Calculated properties

## the reaction CH2NCH* → CH2N* + CH* on Si-terminated tetragonal MoSi2(112)
rev-vdW-DF2 results
remark: the surface itself rearranges
C-N bond length in the transition state (breaking bond): 2.22 Å
abs(ν_imag) at the TS, rigid slab: 397 cm-1
transition-state net Bader charge of the adsorbate: -2.86 e
ΔZPE‡ (forward): -0.09 eV

## the reaction CH2N* → CH2* + N* on Si-terminated PtSi(011) (axes b < a < c)
rev-vdW-DF2 results
remark: the surface itself rearranges; a much lower path may exist
C-N bond length in the transition state (breaking bond): 2.35 Å
abs(ν_imag) at the TS, rigid slab: 233 cm-1
transition-state net Bader charge of the adsorbate: -2.38 e
ΔZPE‡ (forward): -0.08 eV

## CCN* → C2* + N* on Al/Ni-terminated NiAl(110)
rev-vdW-DF2 results
C-N bond length in the transition state (breaking bond): 1.78 Å
abs(ν_imag) at the TS, rigid slab: 485 cm-1
transition-state net Bader charge of the adsorbate: -2.81 e
ΔZPE‡ (forward): -0.07 eV

## elementary step CH₂NH₂* → CH₂* + NH₂* on NiSi(111) with mixed Ni/Si termination
rev-vdW-DF2 results
C-N bond length in the transition state (breaking bond): 2.15 Å
abs(ν_imag) at the TS, rigid slab: 438 cm-1
transition-state net Bader charge of the adsorbate: -1.11 e
ΔZPE‡ (forward): -0.13 eV

## dissociation step *CH₃NH₂ → *CH₃ + *NH₂ on the Al-terminated (001) facet of theta-phase CuAl₂
rev-vdW-DF2 results
C-N bond length in the transition state (breaking bond): 2.21 Å
abs(ν_imag) at the TS, rigid slab: 531 cm-1
transition-state net Bader charge of the adsorbate: -0.62 e
ΔZPE‡ (forward): -0.18 eV

## HCN* → CH* + N* on Ni(111)
rev-vdW-DF2 results
C-N bond length in the transition state (breaking bond): 1.84 Å
abs(ν_imag) at the TS, rigid slab: 526 cm-1
transition-state net Bader charge of the adsorbate: -0.96 e
ΔZPE‡ (forward): -0.04 eV

## reaction CNH2* → NH2* + C* on Si-terminated HfSi(210) (axes b < c < a)
rev-vdW-DF2 results
C-N bond length in the transition state (breaking bond): 2.30 Å
abs(ν_imag) at the TS, rigid slab: 234 cm-1
transition-state net Bader charge of the adsorbate: -2.02 e
ΔZPE‡ (forward): -0.14 eV

## the reaction CHNH* → CH* + NH* on Ru(10-15)
rev-vdW-DF2 results
C-N bond length in the transition state (breaking bond): 1.99 Å
abs(ν_imag) at the TS, rigid slab: 544 cm-1
transition-state net Bader charge of the adsorbate: -0.94 e
ΔZPE‡ (forward): -0.07 eV